Calculated properties

Crystal & System & Theory & Remark & Result \\
\hline
layered hexagonal (held flat) GaN with In on 41.7% of the cation sites & stress-free, one quasi-random Ga28In20N48 cell & DFT-LDA & not checked against measurements & a-axis lattice constant 3.449 Å; c-axis lattice parameter 4.804 Å \\
amorphous In-Ga-Zn oxide (In:Ga:Zn = 1:1:2) & Ga atom (bonded to 4 O at 1.79 to 1.89 Å), defect-free, quenched sample 2 & r²SCAN & such values missed their lab check; a learned potential made the glass; the sign means little, as η is near 1 & ⁷¹Ga quadrupolar coupling constant C_Q -16.7 MHz; asymmetry η$_{Q}$ of the quadrupole coupling tensor 0.98 \\
AlN & carbon on the nitrogen site, total spin moment of 0 μB in the +3 charge state and 1 μB in the +2 charge state & HSE & one charge is never the lowest (negative U); the spin is unsure; such energies were too low in their lab check & E$_{em}$^vert (e⁻ capture, initial q = +3) 3.71 eV; vertical optical ionization energy, hole to the valence band, initial charge state +3 1.89 eV \\
hydroxylated α-Al2O3(0001), with 15.3 bridging OH per nm² & Hf atom (bonded to 4 Br, and to 3 O of the surface) of intact adsorbed HfBr4, coverage 0.73 per nm² & r2SCAN ΔSCF on r2SCAN+rVV10 geometries & not checked against measurements; less sure for a transition metal in a compound & XPS chemical shift of Hf 4f7/2 vs. Hf bonded to 4 Br in HfBr$_{4}$(g) -2.56 eV; Hf 4f7/2 BE shift, initial-state part (reference: Hf bonded to 4 Br in gas-phase HfBr$_{4}$) -1.65 eV; final-state term of ΔBE(Hf 4f7/2) vs. gas-phase HfBr$_{4}$ (reference Hf bonded to 4 Br) -0.91 eV \\
the gas-phase dissociation CH2FI⁺ → CHFI⁺ + H & - & ωB97M-V//ωB97X-D3(BJ) & not checked against measurements & fragmentation energy at 0 K 2.62 eV \\
polar Pca2₁ Hf$_{0.5}$Zr$_{0.5}$O$_{2}$ containing Ca on 6.25% of cation sites together with compensating O-site vacancies on 3.12% of O sites & (001) layer strained biaxially by +2%, random alloy modelled by a single Hf$_{15}$Zr$_{15}$Ca$_{2}$O$_{62}$ SQS, no domain walls, long axis as 1 and polarization direction as 3, fluorite taken as the nonpolar reference & r²SCAN & not checked against measurements & elastic tensor component C$_{44}$ 77 GPa; elastic tensor component C$_{55}$ 52 GPa; elastic tensor component C$_{66}$ 83 GPa \\
perovskite-phase CaZrO$_{3}$ & epitaxial (111) film, +2% in-plane biaxial strain, P21/c symmetry & HSE06 on r2SCAN+rVV10 geometries & not checked against measurements & theoretical energy band gap 5.63 eV \\
β-Si$_{3}$N$_{4}$ (0001) surface with NH$_{2}$ and NH densities of 6.0 and 6.0 nm⁻², respectively & reaction N-SiH2(NEt2)* + NH3 → N-SiH2(NH2)* + HNEt2 (co-reactant's ligand exchange; following N-H* + SiH2(NEt2)2 → N-SiH2(NEt2)* + HNEt2; the grafted Si is bonded to one NH of the surface), 1.50 nm² supercell & transition-state theory on r2SCAN+rVV10 & this method missed its lab check on barriers & log10 k (s⁻¹) for barrier crossing from the adsorbed state, 300 °C 0.4; log10 k (s⁻¹) for barrier crossing from the adsorbed state, 400 °C 2.1 \\
the aqueous cleavage of the Si-O bond of Si(OH)3-OSiH3 (a cluster model of SiO2) by water & 3 further explicit waters, in pure water, associative path & ωB97M-V/C-PCM//B3LYP-D4 & this method missed its lab check; in ωB97M-V/SMD it lies below a neighboring minimum, so is no barrier from that side & first transition-state free energy referenced to the reactants at infinite separation (silicon–oxygen bond formation, 25 °C) 57.1 kJ mol⁻¹; free energy at 25 °C of the second activated complex (2 hydrogen transfers) relative to the sum of the individual reactant free energies 89.7 kJ mol⁻¹; Gibbs free energy change at 25 °C from the isolated reactants to the third transition state (transfer of hydrogen) 82.2 kJ mol⁻¹ \\
V_O with 2 added H near the a-Al$_{2}$O$_{3}$/a-SiO$_{2}$ interface & distance from interface 1 into the amorphous Al$_{2}$O$_{3}$: 1.2 Å & HISS & one site in one model; a nearby site is lower; a lower state of another sort isn't counted; includes a wider rearrangement of the stack; a lower structure may be missing; the passivant doesn't stay bonded at the defect; an unsure charge correction; not checked against measurements & −ΔE for the capture of 2 free H atoms, E$_{F}$ at the VBM of a-Al$_{2}$O$_{3}$ 11.08 eV \\
In-Ga-Zn oxide (amorphous, 3:1:2 metal atomic ratio) & In atom (neighbours O at 2.08, 2.14, 2.16, 2.18 and 2.25 Å; nearest metal In at 3.27 Å; 4.51 Å from the defect) at an O vacancy (charge +1; the missing O was bonded to 2 In and 1 Ga; nearest metals In at 1.9 Å, In at 2.1 Å, Ga at 2.3 Å, In at 3.3 Å and In at 3.7 Å) & LAK on r2SCAN geometries & not checked against measurements; a learned potential made the glass; it may ionize in a larger cell; the isotropic part lacks core polarization; this form is never the stable one in HSE06 & isotropic ¹¹⁵In HFCC 113 MHz; smallest-magnitude principal value of the ¹¹⁵In hyperfine tensor 110 MHz; ¹¹⁵In hyperfine coupling tensor principal component (intermediate in magnitude) 111 MHz; ¹¹⁵In hyperfine interaction along the principal axis of strongest coupling 119 MHz \\
gas-phase dissociation AlMe(OSiMe3) → Al(OSiMe3) + CH3 & - & PBE0-D3(BJ)//ωB97X-D3(BJ) & not checked against measurements & BDE(0 K) 1.47 eV \\